Calculated properties

r2SCAN run on MnRhTe [F4̄3m] (remark: without LO-TO splitting) finished: highest optical phonon frequency at Γ = 196 cm⁻¹